Computed values

GFN1-xTB (tight binding) predicts that a sheet of NbS2 has a DOS within ~0.4 eV of EF of 0.903 states/eV per atom. MACE-MPA-0 (machine-learned potential) predicts that a neutral Ga interstitial in chalcopyrite CuGaS2 in I-42d (32-atom cell, from the pure elements) has a ΔEf of 2.63 eV. vdW-DF-cx gives the CoPtNi (001) surface in P2/m, #10 (19.2 Å film) a workfunction of 4.97 eV. DFT (r2SCAN) predicts that a F-on-O substitution (site 2 of 2) in GaAlO3 in R32, #155 (16.7% F) has a total spin moment ms of the cell of 0.924 μB and a largest atomic spin magnetic moment of 0.417 μB.